Q: What does r²SCAN give for Ba2InGe3 (space group Cm)?
A: The number of 4s electrons per germanium atom in filled states is 1.5, the E_F-referenced center of mass of the occupied Ge 4s partial DOS is -8.41 eV, the number of 4p electrons per germanium atom in filled states is 3.1 and the E_F-referenced center of mass of the occupied Ge 4p partial DOS is -2.62 eV.

Task: estimate the r2SCAN+rVV10 result for CrSbS₂ (space group Pc, no. 7).
Answer: number of 3d electrons per chromium atom in filled states 4.7, E_F-referenced center of mass of the occupied Cr 3d partial DOS -2.83 eV, number of 5s electrons per antimony atom in filled states 1.8, E_F-referenced center of mass of the occupied Sb 5s partial DOS -8.97 eV, number of 5p electrons per antimony atom in filled states 2.8 and E_F-referenced center of mass of the occupied Sb 5p partial DOS -3.45 eV

Q: What does r²SCAN give for ZrPdAl₅ (space group P4/mmm, no. 123)?
A: The number of 4d electrons per zirconium atom in filled states is 3.5, the E_F-referenced center of mass of the occupied Zr 4d partial DOS is -2.80 eV, the number of 4d electrons per palladium atom in filled states is 9.3, the E_F-referenced center of mass of the occupied Pd 4d partial DOS is -5.18 eV, the number of 3p electrons per aluminum atom in filled states is 2.1 and the E_F-referenced center of mass of the occupied Al 3p partial DOS is -4.03 eV.

Q: What does r²SCAN give for Pt₅Zn₆ (space group Immm, no. 71)?
A: The number of 5d electrons per platinum atom in filled states is 9.3, the E_F-referenced center of mass of the occupied Pt 5d partial DOS is -3.60 eV, the number of 3d electrons per zinc atom in filled states is 10 and the E_F-referenced center of mass of the occupied Zn 3d partial DOS is -7.50 eV.

Q: What does r²SCAN give for scheelite LiErF₄?
A: The number of 5d electrons per erbium atom in filled states is 1.0, the band center ε_5d − E_VBM of occupied Er states is -2.14 eV, the number of 2p electrons per fluorine atom in filled states is 5.6 and the band center ε_2p − E_VBM of occupied F states is -1.23 eV.

Task: estimate the r2SCAN+rVV10 result for CsHgZnCl₅ (space group C2/c, no. 15).
Answer: number of 5p electrons per cesium atom in filled states 6.0, band center ε_5p − E_VBM of occupied Cs states -5.83 eV, number of 5d electrons per mercury atom in filled states 10, band center ε_5d − E_VBM of occupied Hg states -5.23 eV, number of 3d electrons per zinc atom in filled states 10 and band center ε_3d − E_VBM of occupied Zn states -4.90 eV

Task: estimate the r²SCAN result for RbK₂Zn₂F₇ (space group I4/mmm, no. 139).
Answer: number of 4p electrons per rubidium atom in filled states 6.0, band center ε_4p − E_VBM of occupied Rb states -7.73 eV, number of 3p electrons per potassium atom in filled states 6.0, band center ε_3p − E_VBM of occupied K states -10.76 eV, number of 3d electrons per zinc atom in filled states 10 and band center ε_3d − E_VBM of occupied Zn states -3.23 eV

Q: What does r²SCAN give for Fe₂Ni₂Ir (space group C2/m, no. 12)?
A: The number of 3d electrons per iron atom in filled states is 6.6, the E_F-referenced center of mass of the occupied Fe 3d partial DOS is -3.32 eV, the number of 3d electrons per nickel atom in filled states is 8.8, the E_F-referenced center of mass of the occupied Ni 3d partial DOS is -2.23 eV, the number of 5d electrons per iridium atom in filled states is 8.2 and the E_F-referenced center of mass of the occupied Ir 5d partial DOS is -3.33 eV.

Q: What does r²SCAN give for TaPt₃ (space group Pmmn, no. 59)?
A: The number of 5d electrons per tantalum atom in filled states is 3.8, the E_F-referenced center of mass of the occupied Ta 5d partial DOS is -3.66 eV, the number of 5d electrons per platinum atom in filled states is 8.9 and the E_F-referenced center of mass of the occupied Pt 5d partial DOS is -3.89 eV.

Q: What does r2SCAN+rVV10 give for C₆H₁₀N₂O₂ (space group P-1, no. 2)?
A: The number of 2p electrons per nitrogen atom in filled states is 3.7 and the band center ε_2p − E_VBM of occupied N states is -4.92 eV.

Q: What does r2SCAN+rVV10 give for C₃₂H₁₆Cl₂N₈Sn (space group P-1, no. 2)?
A: The number of 2p electrons per nitrogen atom in filled states is 3.6, the band center ε_2p − E_VBM of occupied N states is -5.03 eV, the number of 1s electrons per hydrogen atom in filled states is 0.7, the band center ε_1s − E_VBM of occupied H states is -6.32 eV, the number of 3p electrons per chlorine atom in filled states is 5.6 and the band center ε_3p − E_VBM of occupied Cl states is -2.23 eV.

Task: estimate the r2SCAN+rVV10 result for BaPt₄Sb₆ (space group C2/c, no. 15).
Answer: number of 5p electrons per barium atom in filled states 6.0, band center ε_5p − E_VBM of occupied Ba states -13.80 eV, number of 5d electrons per platinum atom in filled states 9.1, band center ε_5d − E_VBM of occupied Pt states -3.62 eV, number of 5s electrons per antimony atom in filled states 1.7 and band center ε_5s − E_VBM of occupied Sb states -9.68 eV